Calculated properties

crystal & space group & method & shortest distance from Si to another atom [Å] \\
\hline
SiO$_2$ (silicon(IV) oxide) & C2/m & PBEsol & 1.594 \\
ordered Si$_{0.5}$Ge$_{0.5}$ & Cm & PBEsol & 2.356 \\